Compound	System	Theory	Remark	Valence band maximum below the vacuum level [eV]
Te$_{2}$W	substitutional Se impurity at the Te site (Se$_{\mathrm{Te}}$) in a sheet, 12.5% Se-doped	TPSS	doubtful	4.9